Compound  Space group  System  Functional  Remark  Result
TiZrSi2(010) slab  No. 11  7.4 Å slab  DFT-LDA  -  γ_surf 2.2 J/m²
rock salt BiY(001) slab  -  18.7 Å slab  GGA-PBE  -  E_vac − EF 4.0 eV
BiRh2Zr2Sb(11-20) slab  No. 160  4.5 Å slab  revPBE  -  ionization potential 3.9 eV
CrTi3N4  No. 221  Cl_N defect (next to 6 Ti), 6.25% Cl-doped  r2SCAN meta-GGA  -  density of states N(E) averaged over approximately EF ± 0.4 eV 0.381 states/eV per atom; electron spin polarization in an energy window around EF 4.72 %; net magnetic moment of the simulation cell (spin only) 10.68 μB; highest spin moment of any atom 2.807 μB
Al2InGa3AsN5  P3  -  PET-MAD-S 1.6 (machine-learned potential)  -  G_VRH 86.28 GPa; Young's modulus (Voigt–Reuss–Hill average) 219.1 GPa; ω_max(Γ) of the simulation cell 660.0 cm^-1; Al2InGa3As6–Al2InGa3N6 mixing energy (P31m endmembers as reference) 136.9 meV per atom; νH 0.269; Vickers hardness HV from an empirical formula 13.03 GPa
Ge2STe  Cm  (010) surface, 8.1 Å film  DFT-LDA  -  CBM depth below vacuum 4.3 eV
rutile NiF2  -  Au_Ni defect, 1-in-8 replacement  BLYP  not the ground state  net magnetic moment of the simulation cell (spin only) 13 μB; highest spin moment of any atom 1.708 μB
ZrTi3Co4Sb4  P-43m  -  LAK  -  hole effective mass (harmonic mean over directions) 1.214 mₑ